First-principles data

Crystal  Space group  System  Theory  Remark  Result
germanium-I  -  monovacancy next to O in an interstitial position, at the measured lattice, charge -1, spin 1/2, about Cs symmetry, nucleus: Ge with 4 Ge at 2.45 to 2.49 Å, 4.3 Å from the atom with the most spin  PBEsol on HSE06 geometries  probably depends on the cell's size; sensitive to the k-mesh; the isotropic part lacks core polarization  ⁷³Ge Fermi contact hyperfine interaction -10.7 MHz; ⁷³Ge axial hyperfine parameter b (defined by A∥ = a + 2b) -1.48 MHz
amorphous In₃GaZn₂O₈ with an amorphous HfO₂ overlayer  -  model's 4 O atoms bonded to one Ga, one In and one Zn in the amorphous In3GaZn2O8 in a stack  PBEsol on HSE06 geometries  atoms' shifts narrowly missed their lab check; one small model of the interface  mean O 1s chemical shift (initial state) from the average binding energy in the bulk-like region of the amorphous In₃GaZn₂O₈ 0.05 eV; min. initial-state O 1s CLS (vs. a-In₃GaZn₂O₈ interior average) -0.17 eV; maximum initial-state O 1s XPS chemical shift, measured from the mean peak position inside the amorphous In₃GaZn₂O₈ 0.30 eV
low-density a-InGaZnO₄ (ρ = 4.75 g/cm³)  -  O atom (bonded to 1 Ga and 2 Zn; 3.75 Å from the defect) at interstitial H (charge +1; as a hydroxyl; nearest metals Zn at 2.4 Å, In at 2.5 Å, Zn at 2.8 Å, Zn at 2.9 Å and Ga at 3.2 Å)  LAK on r2SCAN geometries  such values missed their lab check; a learned potential made the glass; includes a lasting rearrangement of the glass  ¹⁷O quadrupolar coupling constant C_Q 4.27 MHz
iodine substituted for one silicon atom 1.4 Å beneath the silicon-terminated (011) surface of RhSi with the MnP-type structure  -  unit cell with b < a < c  rev-vdW-DF2  this method missed its lab check on pure metals; metastable, as the impurity lies over 1 eV lower away from the site  substitution energy of I for Si (I referenced to gas-phase HI minus ½ H₂, Si to solid Si) 2.64 eV
amorphous oxide of Ga and Zn in the atomic ratio 1:5  -  Zn atom (neighbours O at 1.91, 1.92 and 1.95 Å; nearest metal Zn at 2.89 Å; 1.85 Å from the defect) at an O vacancy (charge +1; the missing O was bonded to 1 Ga and 2 Zn; nearest metals Ga at 1.7 Å, Zn at 1.9 Å, Zn at 2.0 Å, Ga at 3.1 Å and Zn at 3.2 Å)  HSE06 on r2SCAN geometries  a learned potential made the glass; this form is never the stable one in HSE06  s-orbital spin population in the atom's PAW sphere 0.009 electrons; n_p↑ − n_p↓ within the atomic PAW sphere 0.022 electrons; n_d↑ − n_d↓ in the atom's PAW sphere 0.011 electrons
β-Si₃N₄ (0001) surface with NH₂ and NH densities of 6.0 and 6.0 nm⁻², respectively  -  reaction N-H* + Ru(EtCp)2 → N-Ru(EtCp)* + EtCpH (first ligand exchange), 1.50 nm² surface cell  RPBE//r2SCAN+rVV10  not checked against measurements  adsorption energy before reaction (negative if bound) 0.30 eV; energy of reaction between isolated reactants and isolated products 2.15 eV; ΔE_rxn from the separated reactants to the separated products, at the most favourable site found 2.22 eV; energy of the adsorbed products relative to the separated reactants, before desorption 3.40 eV; desorption energy of the volatile product -1.26 eV
diffusion of the Al vacancy along the coincidence interface of Al-terminated θ-CuAl2(001) with two sheets of graphene  -  commensurate 3:20 surface cells, θ = 15°, ε(graphene) = 3.5%, -0.4%  RPBE+D4  the same calculation in r2SCAN missed its lab check; an idealized interface; its dispersion energy is unsure  energy barrier to migration along [010] 0.75 eV; energy barrier to migration along [1̄00] 0.75 eV; excess migration barrier over bulk for the easiest direction 0.13 eV; migration barrier in the easiest direction minus the bulk's, plus the segregation energy -0.72 eV
dissociation of adsorbed CCHO into adsorbed CCO and H on Ir(211)  -  -  harmonic transition-state theory on rev-vdW-DF2  this method missed its lab check on barriers  log10 k_f(200 °C) in s⁻¹ 7.5; log10 k_f(300 °C) in s⁻¹ 8.7; log10 k_f(400 °C) in s⁻¹ 9.5; log10(k_rev/s⁻¹) at 300 °C, per site at unit coverages 5.2
bare monoclinic HfO2(001)  -  etch step (*F)3(*O)2(*OH)HfF → the surface without it + HfF4(g) (HfF4 leaving; once the site has reacted with 4 HF), 1.06 nm² cell  ωB97M-V//r2SCAN+rVV10  not checked against measurements; it's only for a move to another site; the surface is metastable, as it has a lower form  reaction energy excluding product desorption 0.96 eV
Cl on O's site in amorphous In-Ga-Zn oxide (In:Ga:Zn = 3:2:1)  -  Fermi level at the conduction band minimum, against ½Cl2 and ½O2  DFT-HSE06  a learned potential made the glass; not checked against measurements  standard deviation of the site-dependent formation energy for the charge state q = +1 0.63 eV
a shorted capacitor of tetragonal (P4mm) BaTiO3 (001) between TiN(001) electrodes  -  17 cation planes thick, ending in BaO, rock-salt TiN strained to fit the film, abrupt single-domain model  r2SCAN+rVV10  not checked against measurements; the electrode is strained by up to 6.1%; carriers spilled into the film in r2SCAN+rVV10, so barriers and fields reflect a pinned band edge, not the interface  electric field across the film thickness (negative when opposing the polarisation) 1.4 MV/cm
diamond cubic elemental silicon  -  monovacancy next to a monovacancy, charge -1, spin 1/2, about Cs symmetry, nucleus: Si with 3 Si at 2.37 to 2.44 Å, 4.36 Å from the atom with the most spin, mean of 2 alike  DFT-HSE06  the ground state is unsure; may not be the lowest state of this charge; may be spin-contaminated; not the lowest state that a search found  atomic spin population (Voronoi partitioning) 0.049 electrons; s-orbital spin population in the atom's PAW sphere 0.011 electrons; N_p↑ − N_p↓ in the atom's PAW sphere 0.015 electrons; atomic d spin population ρ_d (PAW sphere) -0.002 electrons
Sc-substituted GaN in the layered hexagonal phase, kept flat, with Sc at 33.3% cation-site occupancy  -  film constrained in plane to the (0001) net of the wurtzite phase, equibiaxial strain -3%, alloy modeled by one Ga₃₂Sc₁₆N₄₈ SQS  DFT-PBEsol  not checked against measurements  energy referenced to the wurtzite film 475.8 meV per formula unit
organosilicate glass (SiCOH) with 25% of the bridging O atoms replaced by CH₂ (Si₃₂C₁₆O₄₈H₃₂ supercell)  -  reaction Si-C + NH3 → Si-NH2 + H-C of one molecule with one Si-C bond, attack at the Si of one SiO3C1 unit, 1.84 Å bond picked for low final-state energy, leaving C attached to 2 H and 2 Si at 106°, 111° and 117° to this bond  PBE0-D3(BJ) on r2SCAN+rVV10 geometries  not checked against measurements; the glass is a bond-switching model  energy of the pre-reaction complex relative to the gas-phase molecule and the bare glass -0.47 eV
porous OSG (SiCOH) with CH3/Si = 2/3 (Si₂₇C₁₈O₄₅H₅₄ cell)  -  one H2 molecule, single-cell bottleneck, center-to-nearest-atom distance 2.78 Å in the pristine glass, closest gas–glass approach 2.83 Å between H and H  rev-vdW-DF2 on r2SCAN+rVV10 geometries  not checked against measurements; the glass is a bond-switching model; a lower path may be missing  energy barrier for permeation from the gas phase to the highest saddle point on the most favourable path through the glass -0.06 eV; energy barrier for diffusion along the easiest path through the glass (highest point minus lowest-energy site) 0.04 eV
La₃HfBi₅  P6₃/mcm, #193  cell and coordinates from the r²SCAN meta-GGA  DFT-PBEsol  without dispersion, so weakly bound layers or chains may lie too far apart  resistivity–mean free path product for transport along a, constant-λ approximation 80.8 ×10⁻¹⁶ Ω m²; ρ₀λ product along c (constant mean free path approximation) 20.4 ×10⁻¹⁶ Ω m²; ρ_0λ from the directionally averaged conductivity in the constant-mean-free-path approximation 40.7 ×10⁻¹⁶ Ω m²